DFT results

Q: What does r2SCAN+rVV10 give for Sc5Te2 (C2/m)?
A: The B_0 is 69 GPa.

Task: estimate the r²SCAN result for MnRuP (Pnma).
Answer: elastic shear modulus 93 GPa and E 238 GPa

Task: estimate the HSE06 result for PaTaO5 (C2/c).
Answer: theoretical energy gap 4.42 eV

Task: estimate the r²SCAN result for a neutral vacant oxygen site (Va_{O}) in pyrochlore-type lanthanum zirconate.
Answer: total magnetic moment change ΔM upon vacancy formation 0.00 Bohr magnetons